antiparallel bilayer of H-WTe2 on GaS in AbbA AcA stacking, anion positions in capital letters, lowest plane first, strained to remove the lattice mismatch / rev-vdW-DF2 (remark: not checked against measurements; sensitive to the choice of valence shells) / energy with respect to the AbbA BaB stacking configuration 72.16 meV per unit cell / van der Waals gap (distance between facing atomic planes) 3.941 Å